{"formula": "a single Si adatom on Ir(111)", "xc": "RPBE", "remark": "not checked against measurements", "E_b of the adatom relative to the free atom (negative = bound) [eV]": -5.303}